Simulation summary

When α-PbO2-type TiO2 with 1 P for Ti and 1 N for O in 16 formula units (lowest arrangement found, stress-free, space group P1) is calculated with r2SCAN+rVV10 (remark: not checked against measurements; the α-PbO2-type cell's phonons weren't tested), the min(a, b, c) is 4.512 Å, the intermediate lattice parameter is 4.912 Å, the largest unit cell length is 5.508 Å, the volume per formula unit is 30.50 Å^3 and the maximum displacement d_max from ideal sites is 0.54 Å.
We ran DFT-HSE06 on interstitial H near SiO₂ on the (0001)/(000-1) faces of 4H-SiC, model 3 (3.1 Å from interface 1 on the amorphous SiO₂ side, Si face (0001) of 4H-SiC, q = +1: 1 O bonds, q = -1: 1 Si bonds) (remark: one site in one model; its rebonding leaves an atom further out short of a bond; the defect moves or rebonds away from this site) and found that its net spin magnetic moment in charge state 0 is 1 μB, its shortest bond distance from the H atom, to a neighboring H, charge state 0 is 0.745 Å, its Q(H) from IAO analysis, charge state 0 is 0.00 e and its maximum on-site spin moment from Hirshfeld partitioning, on Si, charge state 0 is 0.60 μB.
When oxygen vacancy near the a-La₂O₃/a-HfO₂ interface (0.4 Å from interface 2 in a-HfO₂, coordinated by 3 Hf and 1 La) is calculated with DFT-HSE06 (remark: one site in one model), the net spin magnetic moment in charge state 0 is 0.00 μB and the d_min(Hf–Hf) across the vacancy, q = 0 is 3.27 Å.
When an interstitial oxygen atom (Oᵢ) in nickel monosilicide (Pnma, orthorhombic) (another low-energy site, O next to 3 Si, host Ni displaced off lattice sites, 1.17 Å from the nearest ideal Ni site) is calculated with DFT-r2SCAN, the lowest of the three local vibrational mode energies of O (host atoms fixed) is 46 meV, the intermediate ħω of the three localized O modes in a rigid host lattice is 57 meV and the highest O vibrational frequency ħω in the rigid-lattice approximation is 71 meV.
When RhCl(PF₃)₂ adsorbed on Rh(111) with an Al precoverage of 11.4 nm⁻² (A = 1.57 nm²) is calculated with rev-vdW-DF2 (remark: the surface itself rearranges; the layer rearranges into a lower form than its reference; an adsorbed state may be short-lived; it may split as it lands; the search may have missed a lower arrangement of the layer), the q_ads (Bader) is -2.16 e, the ΔWF on adsorption is 0.32 eV and the highest unscaled harmonic adsorbate frequency ω_max is 840 1/cm.
When BeSe (F-43m) (in tension along [111], other stresses relaxed) is calculated with DFT-r2SCAN, the stored elastic energy at 1% elongation is 0.9 meV per atom, the stored elastic energy at 2.5% elongation is 5.3 meV per atom, the stored elastic energy at 5% elongation is 20.3 meV per atom, the stored elastic energy at 7.5% elongation is 43.5 meV per atom, the stored elastic energy at 10% elongation is 72.9 meV per atom and the stored elastic energy at 12.5% elongation is 105.6 meV per atom.
We ran a collision-limit estimate on ωB97M(2)//PBE0-D3(BJ) on the gas-phase reaction Cr(CO)5(NCMe) → Cr(CO)4(NCMe) + CO (NCMe: acetonitrile) (remark: not checked against measurements) and found that its log10 of the upper limit to the high-pressure-limit rate constant (s⁻¹) at 200 °C is 0.5, its log10 of the upper limit to the high-pressure-limit rate constant (s⁻¹) at 300 °C is 3.7 and its log10 of the upper limit to the high-pressure-limit rate constant (s⁻¹) at 400 °C is 5.9.
When the ligand transfer F* + SiFCl3 → Cl* + SiF2Cl2, which hands Cl to a top Hf atom (originally bonded to 5 F and 3 O) on fluorinated monoclinic HfO2(-111), with 18.3 F per nm² (1.31 nm² cell) is calculated with RPBE//r2SCAN+rVV10 (remark: not checked against measurements; the starting site has a lower form; the surface is metastable, as it has a lower form), the reactant adsorption energy before reaction (negative means binding) is 0.51 eV, the energy change from the separated reactants to the products as adsorbed, desorption not included is 1.29 eV and the ΔEr between separated reactants and separated products, surface in its lowest-lying structure found is 0.09 eV.
We ran RPBE on an individual Pt atom on the (110) surface of V (remark: the same calculation in r2SCAN+rVV10 missed its lab check on metal adatoms; the slab's magnetism may be an artefact) and found that its Eb of the adatom relative to the free atom (negative = bound) is -6.315 eV.
When the hafnium-vacancy pair (Hf_{Al}–V_{Al}) in corundum (alumina) (charge 0, spin 1, about C1 symmetry, nucleus: Al with 6 O at 1.82 to 1.98 Å, 1.93 Å from the atom with the most spin, mean of 2 alike) is calculated with DD-PBE0 on HSE06 geometries (remark: the isotropic part lacks core polarization), the isotropic hyperfine parameter a for ²⁷Al is -12.2 MHz and the b(²⁷Al) = (A∥ − A_iso)/2 is 0.67 MHz.
When Be on Si's site in ZrSi2 (Cmcm) (the lowest of the inequivalent sites, rich limits set by the pure elements or spontaneous vacancies, ignoring other compounds) is calculated with RPBE on r2SCAN geometries (remark: not checked against measurements), the dissolution energy of Be from bulk Be (Zr-rich) is -0.83 eV and the dissolution energy of Be from bulk Be (Si-rich) is 0.00 eV.
When a Zn atom (neighbours O at 1.94, 2.02, 2.03, 2.06 and 2.29 Å; nearest metal Zn at 2.97 Å; 2.92 Å from the defect) at interstitial H (charge +1; as a hydroxyl; nearest metals Zn at 2.3 Å, Zn at 2.5 Å, In at 2.7 Å, In at 2.7 Å and In at 2.7 Å) in a-In-Zn-O (cation ratio In:Zn = 1:2) is calculated with DFT-r2SCAN (remark: such values missed their lab check; a learned potential made the glass; the sign means little, as η is near 1), the ⁶⁷Zn NQCC (C_Q) is -12.6 MHz and the quadrupole asymmetry parameter η is 0.97.
We ran HSE06 on r2SCAN geometries on an O atom (bonded to 3 In; 3.96 Å from the defect) at an O vacancy holding two H (charge 0; as two H on metals; the missing O was bonded to 4 In; nearest metals In at 2.1 Å, In at 2.2 Å, In at 2.4 Å, In at 2.9 Å and In at 3.9 Å) in amorphous-phase In₂O₃ (remark: such values missed their lab check; a learned potential made the glass) and found that its nuclear quadrupole coupling constant C_Q of ¹⁷O is 4.99 MHz.
When the gas-phase dissociative ionization e⁻ + Se(SMe)2 → Se(SMe) + SMe⁺ (rearranged) + 2 e⁻ is calculated with PBE0-D3(BJ)//ωB97X-D3(BJ) (remark: not checked against measurements), the 0 K thermochemical threshold energy is 10.11 eV.
When the scandium-vacancy pair (Sc_{Zr}–V_{O}) in monoclinic zirconia (P2₁/c, monoclinic) (charge 0, spin 1/2, on the O site with 3 Zr at a mean 2.09 Å, about C1 symmetry, nucleus: O with 4 Zr at 2.11 to 2.28 Å, 4.97 Å from the atom with the most spin) is calculated with DD-PBE0 on HSE06 geometries (remark: the sign means little, as η is near 1), the CQ(¹⁷O) is -0.69 MHz.
We ran r2SCAN+rVV10 on the band of the scissor of CH2 bonded to two C (mixed with the antisymmetric deformation of CH3 bonded to O; one mode per cell) at the reacting site after the step Si-H* + Si(nPr)(OMe)3 → Si-Si(nPr)(OMe)2* + MeOH on Si(100)-(2×1), with one H on each dimer atom (1.2 nm² cell) (remark: not checked against measurements; the product may have lower forms) and found that its infrared intensity per cell for polarization perpendicular to the surface is 0.6 km/mol.
When the 48 In atoms in a-In-Ga-O (cation ratio In:Ga = 2:1) (sample 4, generated by quenching, no defect introduced) is calculated with DFT-r2SCAN (remark: such values missed their lab check, which had only other elements; a learned potential made the glass), the avg. ¹¹⁵In QCC magnitude (C_Q, all sites) is 214 MHz, the mean abs(C_Q) of ¹¹⁵In (17 sites, In–O CN = 5) is 249 MHz, the mean abs(C_Q) of ¹¹⁵In (27 sites, In–O CN = 6) is 191 MHz and the mean abs(C_Q) of ¹¹⁵In (4 sites, In–O CN = 7) is 222 MHz.
We ran harmonic transition-state theory on optB88-vdW//rev-vdW-DF2 on SiH₃SiHSiH₃* → SiH₃SiH* + SiH₃* on the Sc/Si-terminated ScSi(010) surface (lattice parameters c < a < b) (remark: the same calculation in rev-vdW-DF2 missed its lab check on barriers) and found that its log₁₀ of the forward rate constant kf (s⁻¹) at 200 °C is 8.4, its log₁₀ of the forward rate constant kf (s⁻¹) at 300 °C is 9.1, its log₁₀ of the forward rate constant kf (s⁻¹) at 400 °C is 9.5 and its log₁₀(k_−1/s⁻¹), reverse step, per site with θ = 1 for each reacting adsorbate, T = 300 °C is 4.1.
We ran r2SCAN on r2SCAN+rVV10 geometries on a C atom (in C6H10; bonded to 2 C, and to C of the surface) of reacted 3-hexyne (turned into C7H13 (with CH3 from the slab, on Si)) on TMS-silylated amorphous SiO₂ with 2.1 O-SiMe3 and 2.1 OH per nm² (surface concentration Γ = 0.69 nm⁻²) (remark: one small patch, and a learned potential made the glass; the surface is metastable, as it has a lower form; other products may be lower) and found that its C Bader charge (ground state) is -0.10 e, its C Bader charge (core-hole state, incl. hole charge) is -1.16 e and its Bader electrons gained by the adsorbate upon core-hole creation (overestimates the charge transfer) is 0.66.
We ran DFT-PBEsol on cobalt (P6₃/mmc, hexagonal) (relaxed [0001] tensile loading at a fixed hydrostatic pressure of 4 GPa, with the pressurized crystal as the stress and strain reference) (remark: past the first instability in PBEsol) and found that its transverse strain perpendicular to the loading direction and to [21̄1̄0] at 12.5% tensile strain is -2.0 %, its transverse strain perpendicular to the loading direction and to [21̄1̄0] at 15% tensile strain is -2.2 %, its transverse strain perpendicular to the loading direction and to [21̄1̄0] at 17.5% tensile strain is -2.6 %, its transverse strain perpendicular to the loading direction and to [21̄1̄0] at 20% tensile strain is -2.8 %, its transverse strain perpendicular to the loading direction and to [21̄1̄0] at 22.5% tensile strain is -3.0 % and its transverse strain perpendicular to the loading direction and to [21̄1̄0] at 25% tensile strain is -3.2 %.
We ran DFT-r2SCAN on an O atom (neighbours Ga at 1.85 Å (which has 4 O), Ga at 1.87 Å (4 O), In at 2.28 Å (6 O); 2.34 Å from the defect) at an O vacancy holding one H (charge +1; as H on metal; the missing O was bonded to 1 In and 2 Ga; nearest metals Ga at 1.9 Å, In at 2.3 Å, Ga at 2.5 Å, Ga at 2.8 Å and Ga at 3.5 Å) in a-In-Ga-O (cation ratio In:Ga = 1:2) (remark: such values missed their lab check; a learned potential made the glass) and found that its nuclear quadrupole coupling constant C_Q of ¹⁷O is 5.60 MHz and its quadrupole asymmetry parameter η is 0.74.
When a free-standing 0.48 nm thick (110) film of ScAl (Pm-3m) (2 atomic layers, 300 K, current along [1-10]) is calculated with DFT-r2SCAN (remark: not checked against measurements), the ballistic-limit G/W (chemical potential shift Δμ = -0.2 eV) is 3.67 G₀/nm, the ballistic-limit G/W (chemical potential shift Δμ = -0.1 eV) is 4.25 G₀/nm, the ballistic-limit G/W (chemical potential shift Δμ = +0.1 eV) is 4.57 G₀/nm and the ballistic-limit G/W (chemical potential shift Δμ = +0.2 eV) is 3.80 G₀/nm.
When Hf(NH)F₂(a) → HfF₂(a) + NH(a), HfN(100), Hf/N termination is calculated with optB88-vdW//rev-vdW-DF2 (remark: this method puts whole depositions too far uphill), the reaction energy relative to isolated adsorbed species, without coadsorbate interactions is 1.33 eV.
We ran HSE06 on r2SCAN geometries on an In atom (neighbours O at 2.05, 2.10, 2.21, 2.25 and 2.26 Å; nearest metal Ga at 3.01 Å; 4.67 Å from the defect) at an O vacancy holding one H (charge 0; as H on metal; the missing O was bonded to 1 In and 3 Zn; nearest metals Zn at 1.9 Å, Zn at 2.1 Å, Zn at 2.3 Å, In at 2.5 Å and Ga at 3.7 Å) in a-InGaZnO₄ model prepared by cooling at 270 K/ps (remark: a learned potential made the glass; the structure isn't a minimum in HSE06; this form is never the stable one in HSE06) and found that its Ns↑ − Ns↓ in the atom's PAW sphere is 0.010 electrons, its on-site p spin magnetisation within the PAW radius is 0.007 electrons and its spin-up minus spin-down d occupation in the atom's PAW sphere is 0.004 electrons.